Computed values

compound; symmetry; system; expt.; theory; remark; result
Sr2PdPtPb6; Amm2; -; -; r²SCAN; -; "mass per unit volume 9.739 g cm⁻³; avg. NN distance r_NN 2.906 Å; unit cell dimension a 7.106 Å; b 7.085 Å; cell parameter along the c axis 11.65 Å; mean first-shell distance at the Pb site 2.749 Å"
B1 strontia; -; ε_biax = +0.8% in the (001) plane; unstrained SrO (cubic, Fm-3m): density 5.1 g/cm³ (298 K); r²SCAN; -; "mass per unit volume 4.952 g cm⁻³; avg. NN distance r_NN 2.569 Å; shortest O nearest-neighbour distance 2.569 Å; longest O–X distance (X = first-shell neighbor) 2.601 Å; out-of-plane strain normal to (001) -0.420 %"
WMoVS4; Cm, monoclinic; -; -; r²SCAN; not the ground state; "mass per unit volume 6.594 g cm⁻³; avg. NN distance r_NN 2.414 Å; unit cell dimension a 13.01 Å; b 3.259 Å; cell parameter along the c axis 5.957 Å; angle β between the conventional lattice vectors a and c 113.7 °"
Ta2AlLuO8; Cmmm, orthorhombic; -; -; HSE; -; "mass per unit volume 8.302 g cm⁻³; avg. NN distance r_NN 1.962 Å; unit cell dimension a 6.503 Å; b 6.853 Å; cell parameter along the c axis 6.210 Å; avg. NN distance at the Lu site (6 neighbors) 2.187 Å"
AgGeBi; P3m1, trigonal; -; -; GGA-PBEsol; -; "mass per unit volume 9.414 g cm⁻³; avg. NN distance r_NN 2.732 Å; unit cell dimension a 4.394 Å; cell parameter along the c axis 4.108 Å; avg. NN distance at the Ag site (6 neighbors) 2.812 Å"
BaLaCuS3; Cmcm; -; -; HSE; -; "mass per unit volume 4.772 g cm⁻³; avg. NN distance r_NN 2.593 Å; unit cell dimension a 4.152 Å; b 13.54 Å; cell parameter along the c axis 10.80 Å; avg. NN distance at the Cu site (4 neighbors) 2.414 Å"
Cd3BeSeTe3; R3m, rhombohedral; -; -; r²SCAN; -; "mass per unit volume 5.464 g cm⁻³; avg. NN distance r_NN 2.650 Å; unit cell dimension a 4.403 Å; cell parameter along the c axis 43.87 Å; avg. NN distance at the Be site (4 neighbors) 2.553 Å"
CuSrBr4; I4/mcm, tetragonal; -; -; r²SCAN; -; "mass per unit volume 4.384 g cm⁻³; avg. NN distance r_NN 2.561 Å; unit cell dimension a 7.302 Å; cell parameter along the c axis 13.38 Å; mean first-shell distance at the Br site 2.439 Å"